DFT results

wurtzite gallium nitride, pair made of S incorporated on the N sublattice and a N monovacancy, in the lowest form on its migration path / HSE06 (remark: the pair may not be bound; a rival form or path lies close; not checked against measurements) / relaxation volume (charge state +2, electron reservoir at the VBM): 12.6 Å^3 / trace of the relaxation volume tensor for q = +2, EF at the CBM: 24.8 Å^3
amorphous Si3N4 with 4.3 NH2 and 4.3 NH per 100 Å² of surface, reaction Mo(CO)6 → MoC6O6(NH2)* (in which the surface's Si-N bond parts, with what it took from the surface in brackets) at a full inhibitor layer of butanal (bound by butanal → C4H8O*; 0.9 per nm²), 1.16 nm² cell / rev-vdW-DF2//r²SCAN+rVV10 (remark: not checked against measurements; its edge-sharing tetrahedra may be unusually reactive; one patch of a glass that a learned potential made; the slab has a lower form) / energy change of reaction from isolated reactants to adsorbed products: -0.37 eV
Hf-doped wurtzite Al0.67Sc0.33N with Hf on 12.5% of cation sites and charge-compensating vacancies on 4.17% of cation sites, stress-free, one quasi-random Al24Sc16Hf6N48 cell, single domain / HSE06 (remark: the same calculation in r2SCAN+rVV10 missed its lab check; functionals disagree widely) / piezoelectric coefficient d33: 45.8 pm/V / d33,f (clamped film, along c): 20.78 pm/V
two-layer MoSe2/WSSe heterostack (bottom to top: MoSe2, then Se-W-S, on sites AbA BaB), sites lettered from the bottom, anions in capitals, strained to a common lattice / HSE06 on r²SCAN+rVV10 geometries (remark: not checked against measurements) / theoretical band gap Eg: 1.69 eV
rhombohedral BaTiO3 (R3m), interstitial As / r²SCAN with HSE06 band edges (remark: a lower state may be missing; an unsure finite-size correction; such peaks were too low in GaN) / PL band maximum ħω_max for radiative capture of a CBM electron in charge state +5: 1.32 eV
gaseous InMe(nPr), name: methyl(propyl)indium / ωB97M-V without VV10//ωB97X-D3(BJ) / magnitude of the dipole moment: 0.51 D
gas-phase reaction Ga(NEt2) → Ga(NHEt) + C2H4 / r²SCAN-D4//PBE0-D3(BJ) (remark: not checked against measurements) / reaction enthalpy at 298 K: 86.4 kJ mol⁻¹
AlH2(EtCp) adsorbed on Al/Ni-terminated NiAl(110) / r²SCAN+rVV10//rev-vdW-DF2 (remark: the same calculation in rev-vdW-DF2 missed its lab check on binding energies; some starts fell apart, so it may be short-lived) / ΔG of adsorption at 200 °C and a pressure of 10 Pa, harmonic adsorbate model: -1.39 eV / ΔG of adsorption at 300 °C and a pressure of 10 Pa, harmonic adsorbate model: -1.12 eV / ΔG of adsorption at 400 °C and a pressure of 10 Pa, harmonic adsorbate model: -0.85 eV
amorphous Ga-Zn-O with Ga:Zn = 1:5, Zn atom (bonded to 4 O; 3.15 Å from the defect) at interstitial H (charge +1; as a hydroxyl; nearest metals Zn at 2.3 Å, Zn at 2.4 Å, Zn at 2.5 Å, Zn at 2.7 Å and Zn at 2.7 Å) / HSE06 on r²SCAN geometries (remark: such values missed their lab check; a learned potential made the glass; includes a lasting rearrangement of the glass) / nuclear quadrupole coupling constant C_Q of ⁶⁷Zn: 15.7 MHz
gaseous AuI2, name: gold diiodide / r²SCAN-D4//ωB97X-D3(BJ) (remark: not checked against measurements; a ground state's spin is unsure) / first adiabatic ionization energy: 8.75 eV
amorphous oxide with a metal composition of In:Ga:Zn = 5:1:6, O atom (bonded to 1 Ga and 3 Zn; 3.06 Å from the defect) at interstitial H (charge -1; as H on metal; nearest metals Ga at 1.6 Å, Ga at 2.4 Å, Zn at 2.4 Å, Zn at 2.9 Å and In at 3.2 Å) / r²SCAN (remark: not checked against measurements; a learned potential made the glass; usually not the lowest form at this charge; without the cell's charged background, about 0.2 eV higher per unit of positive charge; with the core hole its sign may differ) / initial-state ΔBE(O 1s) vs. the O mean in the defect-free film: 1.00 eV / change in the atom's initial-state O 1s binding energy on introducing the defect: -0.07 eV
gaseous Mo(OH)6 / PBE0-D3(BJ) / magnitude of the dipole moment: 2.10 D / highest occupied molecular orbital eigenvalue, ε_HOMO: -8.88 eV / theoretical ΔE_HOMO-LUMO: 5.55 eV / zero-point vibrational correction: 223.9 kJ mol⁻¹ / S° at T = 298 K: 391 J/(mol K) / harmonic frequency of the strongest IR band: 674 cm-1
formation of [Zn(C3H5O3)(H2O)5]⁺ from [Zn(H2O)6]²⁺ and C3H5O3⁻ with release of H2O in aqueous solution, ligand, in any protonation state: L-lactate / ωB97M-V/SMD//B3LYP-D4 with no outer waters (remark: this method missed its lab check; the method's mean absolute error on like measurements is 8.1 log units) / log K for binding at 25 °C: 5.1 / ΔrG° at 25 °C: -28.9 kJ mol⁻¹
amorphous Al2O3 with 7.2 OH per nm², C atom (bonded to H, 2 C and Co; one of 5 alike) of intact adsorbed CoCp(CO)2, coverage 0.90 per nm² / r²SCAN ΔSCF on r²SCAN+rVV10 geometries (remark: its lab check passed, but had no case like this; one small patch, and a learned potential made the glass; the surface is metastable, as it has a lower form) / C 1s XPS binding energy referred to the vacuum level of the surface before adsorption and calibrated to a single measured peak: 290.80 eV
gas-phase reaction LaCp2(OH) → LaCp2 + OH / PBE0-D3(BJ) / reactant La-O distance to the leaving group: 2.135 angstrom / Σ(Wiberg-Mayer bond orders) to the leaving ligand: 1.07 / relaxed force constant of the breaking bond: 248 N/m / QTAIM charge of the leaving ligand in the reactant: -0.73 e / electronic dissociation energy to unrelaxed fragments: 515 kJ mol⁻¹
HCl adsorbed at the bare (001) face of monoclinic WO3, coverage 0.92 per nm², intact / r²SCAN+rVV10 / surface deformation energy: 0.16 eV / energy cost of distorting the adsorbate from its free geometry to its adsorbed geometry: 0.05 eV / ΔE_int of the deformed adsorbate and slab: -0.86 eV / nonlocal dispersion contribution to the adsorption energy: -0.19 eV / ΔZPE of adsorption: 0.05 eV / highest normal-mode wavenumber of the adsorbate in the harmonic approximation: 2177 cm-1
gas-phase dissociation TiF2(NMe2)2⁺ → TiF(NMe2)2 + F⁺ / ωB97M-V//ωB97X-D3(BJ) (remark: not checked against measurements) / ΔE of dissociation at 0 K: 15.71 eV
ligand-exchange pathway from SnCl4 + AlH3 to SnHCl3 + AlH2Cl in the gas phase / PBE0-D3(BJ)//ωB97X-D3(BJ) (remark: not checked against measurements) / enthalpy of reaction at 298 K: -94.3 kJ mol⁻¹
otherwise clean Ge(001)-2×1 with its in-plane lattice constant strained by −3.0%, reaction BH2* → BH* + H* (decomposition of an adsorbed fragment; the group's H moves to a surface Ge atom that is two bonds from its site, and its B atom bonds to a surface Ge atom that is bonded to its site) at the two atoms of one dimer (Ge-BH2 and Ge-H), 2.41 nm² cell / RPBE//r²SCAN+rVV10 (remark: not checked against measurements; the surface rearranged as it relaxed) / reaction energy ΔE: 0.70 eV
W (110), bare, reaction Mo(NMe2)4 → C8H23MoN4* + H* (by C-H scission; Mo(NMe2)4 = tetrakis(dimethylamido)molybdenum) at a full inhibitor layer of acetylacetone (enol) (bound by Hacac → C5H7O2* + ½ H2; 2.7 per nm²), 1.48 nm² cell, gas at 10 Pa / transition-state theory on r²SCAN+rVV10 (remark: not checked against measurements; with estimated vibrations) / Arrhenius activation energy of the reaction from the adsorbed state at 250 °C: 1.62 eV / log₁₀ of the Arrhenius prefactor for the surface reaction starting from the adsorbed state, in s⁻¹, at 250 °C: 8.6 / log10 of the first-order rate constant for reaction of the adsorbed species, in s⁻¹, at 250 °C: -7.0 / log10 of the reaction probability per surface collision at 250 °C: -19.6
gas-phase dissociative electron attachment e⁻ + Al(iBu)3 → Al(iBu)2 + iBu⁻ / B2GP-PLYP-D3(BJ)//ωB97X-D3(BJ) (remark: not checked against measurements) / thermodynamic threshold (T = 0 K): 3.35 eV
single Ni atom on unsupported 1H-phase MoSe2 monolayer with a pore left by removing one Mo and its full shell of six Se, where it lands, in a periodic sheet of 74 atoms / HSE06+rVV10 on r²SCAN+rVV10 geometries / highest occupied level relative to vacuum on the atom side: -5.66 eV / LUMO level, with the atom-side vacuum level as zero: -4.72 eV
unsupported (101) nanosheet comprising 10 cationic layers of t-HfO2 (P42/nmc), indexed on a 3.6 × 3.6 × 5.2 Å cell, bare / r²SCAN+rVV10 (remark: not checked against measurements; the k-mesh can miss a band edge) / depth of the bulk conduction band minimum below the mean vacuum level of the two faces: 2.44 eV
the gas-phase reaction Hf(MeCp)2(CH3)2 + cyclo[NHSiH2NHSiH2] → Hf(cyclo[NSiH2NHSiH2])(MeCp)2(CH3) + CH4, second reactant: a molecular model of a silazane ring of two Si; surface modeled: silicon nitride / PBE0-D3(BJ)//ωB97X-D3(BJ) (remark: not checked against measurements; a structure keeps a stray imaginary mode) / ΔH‡ (298 K, singlet path, vs. separated reactants): 37.8 kJ mol⁻¹